Mg-Co-In compound Mg2Co3In in Cmmm, lattice parameters set to Mg2Rh3In values
functional: BEEF-vdW
magnetic moment: 0.46 μB/atom

V-Au compound VAu7 in Fm-3m
functional: HSE06
magnetic moment: 0.37 μB/atom

RuTiAl in I4mm
functional: r2SCAN
magnetic moment: 0.32 μB/atom

CrWCl4F2 in P-1
functional: HSE06
magnetic moment: 0.25 μB/atom